Calculated properties

compound  symmetry  system  method  remark  result
TiAlN2  I41/amd  Ni migration by the vacancy mechanism, an ordered alloy, on N's site, paired with a vacancy of N  RPBE on r2SCAN geometries  not checked against measurements; activation energies built on it missed their lab check  migration barrier (in all three dimensions) 3.20 eV; top of the highest hop in which the guest moves (above the lowest guest-vacancy pair) 1.17 eV
gaseous MgI(OH)  -  name: hydroxoiodomagnesium  binary-encounter-Bethe (BEB) theory on Hartree-Fock orbitals with an ωB97M-V threshold  not checked against measurements  total electron-impact ionization cross section at 10 eV 0.128 Å²; total electron-impact ionization cross section at 12 eV 1.14 Å²; total electron-impact ionization cross section at 15 eV 3.06 Å²; total electron-impact ionization cross section at 20 eV 5.51 Å²; total electron-impact ionization cross section at 30 eV 8.21 Å²; total electron-impact ionization cross section at 50 eV 9.77 Å²
bare Ir(111) surface  -  Hf atom (in C6H18HfN3; bonded to 3 N, and to 3 Ir of the surface) of the adsorbed product of the step Hf(NMe2)4 → Hf(NMe2)3* + NMe2*, coverage 0.98 per nm²  r2SCAN ΔSCF on r2SCAN+rVV10 geometries  its lab check passed, but had no case like this; its calibration, in a metal, may not carry over; the product may have lower forms; less sure for a transition metal in a compound  core-level Hf 4f7/2 binding energy (from the Fermi level, calibrated to one measured line) 15.03 eV
monoclinic As2Se3  P21/c, monoclinic  In substituting for As (In_As), on the 4e site with 3 Se neighbours at a mean 2.42 Å  r2SCAN+rVV10 with HSE06 band edges  a further charge may be stable  highest stable charge 0.00 e
gaseous RhCp(C2H4)⁻  -  doublet, anion of: (cyclopentadienyl)(ethylene)rhodium  ωB97X-D3(BJ)  -  Hirshfeld charge on the Rh atom 0.15 e; Hirshfeld charge on the cyclopentadienyl ligand -0.63 e; Hirshfeld charge on the ethylene ligand -0.52 e; Hirshfeld spin population on the Rh atom 0.82; Hirshfeld spin population on the cyclopentadienyl ligand 0.15; Hirshfeld spin population on the ethylene ligand 0.03
Si(100)-(2×1), with one Br on each dimer atom  -  etch step (*Si)2(*SiBr)SiBr + Br2(g) → (*Si)(*SiBr)SiBr2 + *SiBr (Br2 breaking the Si-Si back bond), 1.18 nm² cell  HSE06-D3(BJ)//r2SCAN+rVV10  r2SCAN+rVV10 missed its lab check on barriers; a lower path may exist  activation barrier (from the adsorbed state) 2.31 eV; transition-state energy (relative to the separated reactants) 2.03 eV; reverse barrier 2.20 eV; overall barrier (largest rise from any state to a later one) 2.31 eV
low-density a-InGaZnO4 (ρ = 5.53 g/cm³)  -  O atom (of a hydroxyl; neighbours In at 2.19 Å (which has 6 O), In at 2.20 Å (6 O), Zn at 2.27 Å (4 O); H at 0.981 Å; 0.98 Å from the defect) at interstitial H (charge +1; as a hydroxyl; nearest metals In at 2.6 Å, In at 2.6 Å, Zn at 2.8 Å, Ga at 3.0 Å and Ga at 3.0 Å)  HSE06 on r2SCAN geometries  such values missed their lab check; a learned potential made the glass  quadrupole coupling C_Q of ¹⁷O -5.51 MHz; field-gradient asymmetry η 0.54
Hf2Si  I4/mcm, tetragonal  -  r2SCAN  not checked against measurements  share of the Fermi surface area (open sheets) 53 %; share of the Fermi surface area (closed hole pockets) 46 %; share of the Fermi surface area (closed electron pockets) 1 %
reaction W(C6H6)2* → W(cyclo[CCHCHCHCHCH])(C6H6)* + H* on Si-terminated tetragonal WSi2(112)  -  -  harmonic transition-state theory on rev-vdW-DF2  this method missed its lab check on barriers; the barrier may be too low, as DFT didn't follow the whole path; the barrier may be far too high, as the path may not begin at the reactant's lowest pose; no saddle, as the path falls straight to the products  log10 of the forward rate constant in s⁻¹ (200 °C) 9.3; log10 of the forward rate constant in s⁻¹ (300 °C) 9.9; log10 of the forward rate constant in s⁻¹ (400 °C) 10.3; log10 of the backward rate constant in s⁻¹ (300 °C, per site at unit coverages) -10.8; log10 of the reaction probability per collision from the gas (300 °C) 0.0
subsurface interstitial O under the Al/Sc-terminated Al3Sc(111) surface  -  1.1 O atoms/nm², most stable site 2.15 to 4.3 Å deep  rev-vdW-DF2  this method missed its lab check on pure metals  absorption energy (O taken from gaseous H2O minus H2, negative if exothermic) -0.86 eV; energy relative to O on the surface 1.41 eV
isolated neutral Te–Re diatomic system  -  lowest electronic state found, classical scattering by the repulsive part of the potential, by centre-of-mass energy  scalar-relativistic r2SCAN  not checked against measurements  momentum-transfer cross section (at 100 eV) 5.74 Å²; momentum-transfer cross section (at 300 eV) 3.74 Å²; momentum-transfer cross section (at 1000 eV) 2.14 Å²; momentum-transfer cross section (at 3000 eV) 1.20 Å²
β-Si3N4 (0001) with surface densities of 6.0 nm⁻² for NH2 and 6.0 nm⁻² for NH  -  Hf atom (in C4H14HfN3; bonded to 3 N, and to 2 N of the surface) of the adsorbed product of the step N-Hf(NMe2)3* + NH3 → N-Hf(NH2)(NMe2)2* + HNMe2 (earlier: Hf(NMe2)4 binds at N-H and loses NMe2 as HNMe2), coverage 0.67 per nm²  r2SCAN on r2SCAN+rVV10 geometries  the product may have lower forms  Bader charge of Hf (ground state) 2.41 e; Bader charge of Hf (with the core hole, counting its charge) 2.42 e; adsorbate's gain of Bader electrons with the core hole (which overstates the charge transfer) 0.35
HfSiO4  I41/amd, tetragonal  O vacancy (V_O), charge -3, spin 1/2, about Cs symmetry, nucleus: Hf with 7 O at 2.09 to 2.38 Å and 1 Hf at 3.06 Å, 3.06 Å from the atom with the most spin  HSE06  hardly checked against measurements for such a metal; the state is in doubt; the orbital term is left out, and may be large; the isotropic part lacks core polarization  isotropic ¹⁷⁷Hf hyperfine coupling a -21.4 MHz; axial ¹⁷⁷Hf hyperfine coupling b (A∥ = a + 2b) -2.04 MHz
reaction Ir(acac)3(g) + Al(CH3)3(g) → IrAl(s) + 6 C2H4(g) + 6 CO(g) + 3 H2(g)  -  acac: acetylacetonate  ωB97M-V with measured sublimation enthalpies and rev-vdW-DF2's formation energy of the solid  this method missed its lab check  reaction enthalpy at 298 K 6.71 eV
Rh  Fm-3m  Ar trapped at a vacancy, vacancies in equilibrium, under 1 bar of Ar, if no compound forms  RPBE on rescaled r2SCAN geometries  not checked against measurements  log10 of the solubility in Ar atoms per host atom (100 °C) -104.6; log10 of the solubility in Ar atoms per host atom (400 °C) -60.8; log10 of the solubility in Ar atoms per host atom (800 °C) -40.5
aqueous conversion of [Ti(C5H7O2)(OH)3(H2O)] (distorted octahedral, singlet, ligand bound by 2 carbonyl O) to [TiO(C5H7O2)(OH)(H2O)] (square pyramidal, singlet, ligand bound by 2 carbonyl O)  -  balanced by liquid water; ligand, in any protonation state: acetylacetonate  r2SCAN-D4/SMD//B3LYP-D4 with no outer waters  not checked against measurements  standard Gibbs energy change at 25 °C 17.2 kJ/mol
HfO2(-111) (monoclinic, chlorinated surface, 9.2 Cl/nm²)  -  reaction Hf* + 4 Cl* + TMEDA(g) → Hf vacancy + HfCl4(TMEDA)(g) (TMEDA = tetramethylethylenediamine) at a top Hf atom (originally bonded to 4 O and 3 Cl), 1.31 nm² cell  HSE06-D3(BJ)//r2SCAN+rVV10  not checked against measurements; includes the strain of a crowded layer; may include a rearrangement of the surface  overall reaction energy per atom removed 0.09 eV
hydroxylated α-Al2O3(0001) surface with 15.3 bridging OH groups per nm²  -  Cl atom (in ClHSi; bonded to Si) of the adsorbed product of the step O-H* + O-SiHCl2* → (O)2SiHCl* + HCl (earlier: SiHCl3 binds at O-H and loses Cl as HCl), coverage 0.73 per nm²  HSE06 ΔSCF on r2SCAN+rVV10 geometries  not checked against measurements; the product may have lower forms  core-level Cl 2p3/2 binding-energy shift (relative to Cl bonded to Si in gaseous SiHCl3) -3.09 eV
an isolated pair of neutral Br and Y atoms  -  lowest electronic state found, positive if the Y end is positive  scalar-relativistic r2SCAN  -  dipole moment (2.2 Å apart) 1.32 D
gaseous APTES  -  name: (3-aminopropyl)triethoxysilane  r2SCAN-D4//ωB97X-D3(BJ)  this method's mean absolute error is over its lab check's limit  vertical ionization energy 8.18 eV
gaseous Rh(hfac)(CO)⁺  -  cation of: carbonyl(hexafluoroacetylacetonato)rhodium  ωB97M-V//ωB97X-D3(BJ)  -  ground-state spin multiplicity 2
gaseous IrI(CO)  -  name: carbonyliodoiridium  ωB97X-D3(BJ)  a ground state's spin is unsure  zero-point energy 0.229 eV
amorphous indium gallium zinc oxide with an atomic ratio of In:Ga:Zn = 10:1:1  -  O atom (bonded to 4 In; 3.74 Å from the defect) at interstitial H (charge -1; as a hydroxyl; nearest metals In at 2.4 Å, In at 2.5 Å, In at 2.5 Å, In at 2.6 Å and In at 3.1 Å)  HSE06 on r2SCAN geometries  such values missed their lab check; a learned potential made the glass; it may ionize in a larger cell; metals trap two of the electrons, and in HSE06 such forms are almost never as stable as charge +1; includes a lasting rearrangement of the glass  quadrupole coupling C_Q of ¹⁷O -2.80 MHz
W-on-Al substitutional defect at a CsCl-type NiAl Σ5 (310)[001] symmetric tilt CSL boundary  -  1.29 solute atoms per nm²  PBEsol + Landauer transport  the same calculation in r2SCAN missed its lab check on pure metals' clean boundaries; may not be converged  specific resistance added to the clean boundary's 0.36 fΩ m²; specific resistance 0.916 fΩ m²; mean electron reflection probability 48.0 %; Landauer conductance per area 0.5237 ×10¹⁵ S/m²
Ga-Zn-O in the amorphous phase (Ga:Zn at. ratio 1:5)  -  O atom (bonded to 1 Ga and 2 Zn; 2.83 Å from the defect) at an O vacancy holding one H (charge +1; as H on metal; the missing O was bonded to 1 Ga and 3 Zn; nearest metals Zn at 1.5 Å, Zn at 2.1 Å, Zn at 2.1 Å, Ga at 2.4 Å and Zn at 3.4 Å)  r2SCAN  such values missed their lab check; a learned potential made the glass  quadrupole coupling C_Q of ¹⁷O 3.89 MHz; field-gradient asymmetry η 0.55
the gas-phase reaction SnCl3(NH2) → SnCl3 + NH2  -  -  CCSD(T)//PBE0-D3(BJ)  not checked against measurements  bond dissociation enthalpy at 298 K 302.2 kJ/mol
polar orthorhombic ZrO2 whose cation sites are 6.25% Y and 3.12% Si, with 1.56% of the O sites vacant to compensate  -  stress-free, one quasi-random Zr29Y2SiO63 cell, lowest unconstrained path found for polarization reversal in 32 formula units  r2SCAN  not checked against measurements; its saddle is one of uniform reversal  switching barrier 38.8 meV per formula unit
SnMe(NMe2)3 adsorbed on α-cristobalite SiO2(101) with 4.9 single silanols per nm²  -  coverage 0.61 per nm², intact  RPBE-D3//r2SCAN+rVV10  the same calculation in r2SCAN+rVV10 missed its lab check  adsorption energy (negative if bound) -1.30 eV
PdSbSe  P213, cubic  r2SCAN structure  LAK + Boltzmann transport with a constant relaxation time  the same calculation in r2SCAN missed its lab check on Hall coefficients for a constant mean free path; the mean Hall coefficient's sign depends on the scattering that is assumed  ordinary weak-field Hall coefficient at 295 K (negative if electron-like) -9.91 ×10⁻¹⁰ m³/C
gas-phase oxidative addition Ir(MeCp) + NH3 → IrH(MeCp)(NH2)  -  -  PBE0-D3(BJ)//ωB97X-D3(BJ)  the same calculation in ωB97M-V missed its lab check on transition metals' reaction enthalpies; strong spin-orbit coupling is left out  reaction enthalpy at 298 K -297.1 kJ/mol
Si_3≡Si• centre near the interface of SiO2 on Si0.75Ge0.25(001) strained to Si  -  0.8 Å into the Si0.75Ge0.25 from interface 2, total charge 0, reaction: Si• + H2 → Si-H + H  r2SCAN+rVV10  one path at one site in one model; the released atom ends up bonded, not free; an end point may not be fully relaxed; the path dips below its end; the same calculation in HSE06 missed its lab check  reverse barrier 0.86 eV; reaction energy (final less initial state) 0.22 eV
formation of the Cl⁺ fragment ion from gaseous HfCl(NH2)3⁺ by neutral loss of Hf(NH2)3  -  -  ωB97M-V//ωB97X-D3(BJ)  not checked against measurements  dissociation energy at 0 K 9.73 eV